## AgCu4Al3 in Pmma
DFT (r2SCAN) results
a: 8.487 Å
b-axis lattice constant: 5.755 Å
unit cell dimension c: 4.346 Å

## ScOCl in Pmmn, sheet, 1 layer
HISS results
remark: doubtful
electron band mass: 1.13 m_e

## Hf3PdNiSi3 in Amm2
TM results
electronic density of states near the Fermi level (within about 0.4 eV): 0.427 states/eV per atom

## Ta2NbRu3 in P4/mmm, (110) surface, 6.4 Å film
DFT (r2SCAN) results
remark: doubtful
electronic density of states near the Fermi level (within about 0.2 eV): 0.680 states/eV per atom

## Fe4Pt3Co in P-1
DFT (r2SCAN) results
atomic volume: 13.4 Å^3/atom

## LaYSeS in R3m, (11-20) surface plane, 12.1 Å slab
DFT-PBEsol results
work function: 2.52 eV

## FrNaH2 in P4/nmm, (100) surface plane, 13.5 Å slab
DFT (r2SCAN) results
VBM depth below vacuum: 3.81 eV

## FeRhPd in P4/nmm, (100) surface, 6.7 Å film
DFT (LDA) results
magnetic moment per atom: 1.22 μB per atom

## SrCaRuCuZn6 in Cm
r2SCAN+SOC results
remark: doubtful: it includes the strain energy of another functional's geometry
mixing energy relative to Sr2RuCuZn6 and Ca2RuCuZn6 in the C2/m structure: 1.789 meV atom⁻¹

## MnSn2SbO8 in Cmmm, bismuth substitutional on tin (BiSn), 1/4 substitution
PBEsol+U results
electronic density of states near the Fermi level (within about 0.4 eV): 0.111 states/eV per atom
spin polarisation near the Fermi level: 34.73 %
M_tot per cell: 7.388 μ_B
largest local spin magnetic moment μ_spin: 3.893 μ_B

## Sr2SeBr2 in R-3m, nanosheet, 2 ML
DFT (r2SCAN) results
CBM depth below vacuum: 3.05 eV

## CrIrNi, (010)-oriented film, about 8 Å thick, orientation given in the ordered crystal's axes, with tungsten in place of the outermost chromium
DFT (LDA) results
work function: 5.31 eV

## Ag3AuAl4O8 in Imm2
SevenNet-l3i5 (machine-learned potential) results
G_Hill: 56.58 GPa
aggregate Young's modulus Y (VRH): 151.6 GPa
largest normal-mode wavenumber at the simulation cell's Brillouin-zone center: 677.0 cm^-1
mixing energy relative to AgAlO2 and AuAlO2 in the P63/mmc structure: -5.960 meV atom⁻¹
isotropic Poisson ratio (VRH): 0.340
isotropic aggregate V_P: 5.830 km s⁻¹

## D022 NbAl3, scandium substitutional on niobium (ScNb), with 11.1% scandium
rev-vdW-DF2 results
electronic density of states near the Fermi level (within about 0.4 eV): 0.230 states/eV per atom

## ScCu2Si in Cmcm, Sn substituting for Si, 1 in 8
vdW-DF2 results
remark: doubtful: it includes the strain energy of another functional's geometry
substitutional energy: 0.73 eV

## Co4PtNi8 in C2/m, (110) surface plane, 9.6 Å slab
hybrid DFT (HSE06) results
electronic density of states near the Fermi level (within about 0.2 eV): 0.204 states/eV per atom
spin polarisation near the Fermi level: 7.43 %
largest local spin magnetic moment μ_spin: 2.304 μ_B

## RhCo4Pt3 in C2/m
GAM results
electronic density of states near the Fermi level (within about 0.2 eV): 0.938 states/eV per atom
spin polarisation near the Fermi level: -59.35 %
largest local spin magnetic moment μ_spin: 2.026 μ_B

## pyrite-type PdN2 in Pa-3, beryllium substitutional on palladium (BePd), 1/8 substitution
DFT (r2SCAN) results
remark: doubtful
substitutional energy: -0.25 eV

## Y3Cu2AgAl3 in P-6
DFT-PBEsol results
electronic density of states near the Fermi level (within about 0.4 eV): 0.576 states/eV per atom
mixing energy relative to YAgAl and YCuAl in the P-62m structure: -3.763 meV atom⁻¹

## Sn3Si4Ge7 in Imm2, neutral germanium-on-silicon antisite defect (GeSi) (site 1 of 4), 28-atom supercell, referenced to the pure elements
DFT-PBEsol results
energy of formation: -0.07 eV

## L12 PtNi3 in Pm-3m
r2SCAN+rVV10 results
electronic density of states near the Fermi level (within about 0.4 eV): 1.129 states/eV per atom
spin polarisation near the Fermi level: -72.80 %
largest local spin magnetic moment μ_spin: 0.904 μ_B

## Fe13Ge3 in Pm-3m, tungsten substitutional on iron (WFe) (site 2 of 4), 1/26 substitution
DFT (r2SCAN) results
electronic density of states near the Fermi level (within about 0.4 eV): 0.663 states/eV per atom
spin polarisation near the Fermi level: -45.41 %
M_tot per cell: 60.6 μ_B
largest local spin magnetic moment μ_spin: 2.869 μ_B

## Sc2Ir3Zn in P-3m1, (11-20) surface plane, 13.3 Å slab
DFT-PBEsol results
surface energy per unit area: 2.10 J m-2

## ordered Rb0.5Na0.5HgBr3 in R-3
DFT-PBEsol results
minimum optical phonon frequency ω_min at the Γ point (imaginary modes negative): 30.26 cm^-1

## Rh3Co3Ru2 in P2/m
SevenNet-0 (machine-learned potential) results
ΔE_f: 0.10 eV per atom

## Ta2TiO6 in C2/m, nitrogen substitutional on oxygen (NO) (site 4 of 5), with 8.33% nitrogen
hybrid DFT (HSE06) results
M_tot per cell: 2.994 μ_B
largest local spin magnetic moment μ_spin: 0.810 μ_B

## Y5N in R-3m, (11-20) surface plane, 6.9 Å slab
DFT-PBEsol results
work function: 2.94 eV

## ordered Zr3NiSi2.5Ge0.5 in P1, dopants far apart
CHGNet 0.3.0 (machine-learned potential) results
pair interaction energy (negative = attractive): -0.011 eV

## MoReSe4 in Pmmn, nanosheet, 1-layer-thick film
r2SCAN+D3(BJ) results
cleavage energy E_cl: 0.48 J m-2

## 6H-SiC
DD-PBE0 results
calculated widest gap in the density of states around E_F: 2.993 eV
calculated energy gap between occupied and unoccupied states: 2.993 eV
measured: band gap = 3.0 eV (6H, indirect)

## In3B2PAs4 in Imm2
PET-OMat-S (machine-learned potential) results
remark: without LO-TO splitting
highest optical phonon frequency at Γ: 547 cm^-1

## Y2Ni3B6 in Cmmm, (010) surface, 8.6 Å film
DFT (LDA) results
remark: doubtful: it includes the strain energy of another functional's geometry
surface energy per unit area: 3.05 J m-2